DFT results

HSE06 gives silicon substituting for aluminum (site 3 of 5) in triclinic Al₅As₄GaSb₂ (P1) (1 of 10 replaced) a calculated widest band gap in the vicinity of the Fermi level of 0.635 eV and a calculated energy of the lowest unoccupied state relative to the highest occupied state of 0.000 eV.